{"compound": "ZrNb₂C₃", "space_group": "Immm", "method": "PET-MAD-S 1.6 (machine-learned potential)", "E_form [eV per atom]": -0.8}
{"compound": "Nb₂WCN₂", "space_group": "P3m1", "method": "DFT (PBE)", "remark": "without LO-TO splitting", "maximum zone-center phonon frequency (no LO-TO splitting) [cm^-1]": 688}
{"compound": "TiVS4", "space_group": "P-3m1", "system": "Ga substituting for V, under -2.4% of biaxial strain in the (0001) plane, 1 in 4", "method": "PBE+D3(BJ)", "electronic DOS in a window of about ±0.4 eV centered on the Fermi energy [states/eV per atom]": 0.390, "near-E_F spin polarization [%]": 13.16, "largest local magnetic moment (spin contribution) [μB]": 0.288}
{"compound": "(111)-oriented fluorite-type lead fluoride surface", "system": "slab thickness = 6.8 Å", "method": "HSE06@PBE", "computed minimum direct band gap [eV]": 6.016, "observed": "bulk PbF2 (CaF2 type, Fm-3m): band gap = 5.0 eV (approximate)"}
{"compound": "AgTcO4", "space_group": "I41/a", "method": "SevenNet-l3i5 (machine-learned potential)", "E_form [eV per atom]": -1.1}
{"compound": "TaMo3S5Se3", "space_group": "Pm", "method": "r2SCAN+rVV10", "remark": "doubtful: it includes the strain energy of another functional's geometry", "E_form [eV per atom]": -1.0}
{"compound": "Si₂CGe", "space_group": "R3m", "method": "revPBE+D3(BJ)", "electronic DOS in a window of about ±0.2 eV centered on the Fermi energy [states/eV per atom]": 0.230, "mean Fermi speed [10⁵ m/s]": 8.376}
{"compound": "MnS (manganese sulfide)", "space_group": "R3̄m", "system": "Cu_Mn center, substituted fraction x = 1/14", "method": "PBEsol+U", "net magnetic moment of the simulation cell (spin only) [μB]": 4, "largest local magnetic moment (spin contribution) [μB]": 4.477}
{"compound": "(010)-oriented In₄O₃Te₃ surface", "space_group": "Cm", "system": "slab thickness = 6.3 Å", "method": "DFT-LDA", "ionization energy [eV]": 5.6}
{"compound": "(112̄0)-oriented Al₂PAs surface", "space_group": "P3m1", "system": "slab thickness = 7.9 Å", "method": "PET-MAD-S 1.6 (machine-learned potential)", "surface energy [J/m2]": 0.8}
{"compound": "rocksalt zirconium nitride", "system": "C_N center, C doping level: 6.25%", "method": "DFT-LDA", "electronic DOS in a window of about ±0.4 eV centered on the Fermi energy [states/eV per atom]": 0.314}
{"compound": "Mo₃SeS₅", "space_group": "Cm", "system": "two-dimensional crystal, N = 2 layers", "method": "DFT-LDA", "remark": "doubtful", "ionization energy [eV]": 5.1}
{"compound": "HfSiO₄ (hafnium silicate)", "space_group": "F4̄3m", "system": "(110) slab, slab thickness = 5.8 Å", "method": "MACE-MPA-0 (machine-learned potential)", "surface energy [J/m2]": 1.4}
{"compound": "(112̄0)-oriented KTiSe₂ surface", "space_group": "R3m", "system": "slab thickness = 7.5 Å", "method": "DFT (PBE)", "remark": "doubtful: it includes the strain energy of another functional's geometry", "surface energy [J/m2]": 0.1}
{"compound": "(112̄0)-oriented InGaPAs surface", "space_group": "R3m", "system": "slab thickness = 4.1 Å", "method": "DFT (PBEsol)", "remark": "doubtful: it includes the strain energy of another functional's geometry", "surface energy [J/m2]": 0.6}
{"compound": "MgMn₆Ga₃As₃", "space_group": "P6̄m2", "method": "PET-OMat-S (machine-learned potential)", "mean atomic volume [Å^3/atom]": 14}